Computed values

Within LC-ωPBE-D3(BJ)/SMD//B3LYP-D4, the aqueous cleavage of the Si-O bond of SiF2-O in the ring SiF2O(SiH2O)4 (a cluster model of SiO2) by H3PO4 (3 further explicit waters, etchant at 1 mol/L, associative path) (remark: this method missed its lab check; in ωB97M-V/SMD it lies below a neighboring minimum, so is no barrier from that side) is found to have a ΔG‡(TS2, H transfer) measured from the separated reactants at 25 °C of 32.9 kJ/mol.